compound	symmetry	system	functional	remark	result
Mg4CoCu3	P4/mmm	-	DFT (PBEsol)	-	frequency of the lowest Γ-point optical mode (negative values denote imaginary frequencies) 50.99 cm⁻¹
Pd₅NiGe₄	Pm	-1.5% uniaxial strain parallel to [100]	r2SCAN meta-GGA	-	a 6.461 Å; unit cell dimension b 3.289 Å; cell length c 7.325 Å; theoretical density 9.402 g/cc; average nearest-neighbor distance ⟨dNN⟩ 2.441 Å; minimum first-shell distance around Pd 2.447 Å
TiCo₇	P6̄m2	under biaxial strain of +0.75% in the (0001) plane	MEAM (force field)	-	strain energy 1.411 meV atom⁻¹; mean biaxial stress (tension positive) 2.599 GPa
Ti₂Ni₁₂Si₇	P3̄	-	HSE06 hybrid DFT	-	calculated E_gap 0.00 eV
TlMnF3	Pm-3m	-1% uniaxial strain along [001]	B3PW91	-	calculated E_gap 4.43 eV
ordered HgSn₀.₅Si₀.₅P₂	I4̄	-	PET-OMAD-S+D3(BJ) (machine-learned potential)	-	C44 42.46 GPa; νH 0.325; longitudinal sound velocity vl (polycrystalline) 4.414 km s⁻¹; shear sound speed (polycrystalline) 2.245 km s⁻¹; Debye temperature derived from elastic moduli 266.6 K
PbH₃Cl	Cmc2₁	-	rVV10	without LO-TO splitting	highest-frequency Γ mode without LO–TO splitting 1802 cm⁻¹
Sr3Al	P4/mmm	-	HSE12s	without LO-TO splitting	highest-frequency Γ mode without LO–TO splitting 171 cm⁻¹
Ti₃Cu₄SiGe	P6̄2m	-	DFT (PBEsol)	-	formation energy from the elements -0.43 eV atom⁻¹
Pt₃Cu₅	P4mm	-	r2SCAN meta-GGA	-	formation energy from the elements -0.11 eV atom⁻¹
Hf₂Ge	I4/mcm	+0.5% uniaxial strain parallel to [001]	MACE-MPA-0 (machine-learned potential)	-	strain energy 0.281 meV atom⁻¹; σ (uniaxial, tension positive) 0.926 GPa
ordered PbS₀.₂₅Se₀.₅Te₀.₂₅	Cccm	-	r2SCAN meta-GGA	doubtful	k at 589 nm 1.886